## Ti2N2FBr, sheet
PBEsol results
remark: doubtful
electron affinity χ: 5.9 eV

## As2Sb2Se3Te3, nanosheet
PBEsol results
remark: doubtful
electron affinity χ: 4.7 eV

## GaS, nanosheet, lattice parameters set to GaSe values
PBEsol results
electron affinity χ: 4.5 eV

## MoS2, nanosheet
PBE0@PBE results
electron affinity χ: 3.6 eV

## WMoS4, sheet, -1% uniaxial strain in its plane, at right angles to a shortest lattice vector
MS2 results
electron affinity χ: 4.3 eV

## GeSSe, nanosheet, lattice parameters set to SnSSe values
HSE06 results
electron affinity χ: 5.7 eV

## SbNbC2, nanosheet
PBEsol results
remark: doubtful
electron affinity χ: 5.1 eV

## GaN, sheet
SCAN results
electron affinity χ: 2.9 eV

## Ge4S5Se3, nanosheet
HSE06 results
remark: doubtful: the step to a band edge, which was taken from another method's bands, may not hold here
electron affinity χ: 5.4 eV

## SnPtSe4, nanosheet
r²SCAN results
electron affinity χ: 4.8 eV

## MoW3S2Se6, nanosheet, biaxial in-plane strain ε = +3%
HSE06@PBE results
remark: doubtful
electron affinity χ: 3.7 eV

## LiBiCl4, nanosheet
RPBE results
electron affinity χ: 4.8 eV